First-principles data

The Zr_Hf-Y_Hf associate in ferroelectric orthorhombic hafnium oxide (charge +1, spin 1, about C1 symmetry, nucleus: Zr with 7 O at 2.03 to 2.26 Å, part of the defect, 4.37 Å from the atom with the most spin) was studied in r2SCAN on HSE06 geometries (remark: the electron may be partly the host's own; the isotropic part lacks core polarization; in a test radical the isotropic part was over 25% off the all-electron value), where its axial ⁹¹Zr hyperfine coupling b (A∥ = a + 2b) equals 0.09 MHz.
Cr_Hf in HfZrO₄ (HZO) (space group No. 7) (polar orthorhombic phase, Hf and Zr in alternate (001) planes, charge 0, spin 1, about C1 symmetry, nucleus: Zr with 7 O at 2.04 to 2.33 Å, 3.34 Å from the atom with the most spin) was studied in DD-PBE0 on HSE06 geometries (remark: hardly checked against measurements for such a metal; the isotropic part lacks core polarization), where its axial ⁹¹Zr hyperfine coupling b (A∥ = a + 2b) equals -0.54 MHz.
Within PBEsol on HSE06 geometries, La on Zr's site next to interstitial H in monoclinic ZrO2 (space group P21/c) (charge +1, spin 1/2, about C1 symmetry, nucleus: Zr with 7 O at 2.01 to 2.37 Å, 2.13 Å from the atom with the most spin) (remark: a lower, rearranged state exists; the isotropic part lacks core polarization) is found to have an axial ⁹¹Zr hyperfine coupling b (A∥ = a + 2b) of -1.56 MHz.
Within PBEsol on HSE06 geometries, the La_Zr-F_O associate in tetragonal ZrSiO₄ (zirconium silicate) (space group No. 141) (charge +1, spin 1/2, about C1 symmetry, nucleus: Zr with 8 O at 2.05 to 2.31 Å, 2.11 Å from the atom with the most spin) (remark: the defect's images may have set the spin's place; the isotropic part lacks core polarization) is found to have an axial ⁹¹Zr hyperfine coupling b (A∥ = a + 2b) of 0.34 MHz.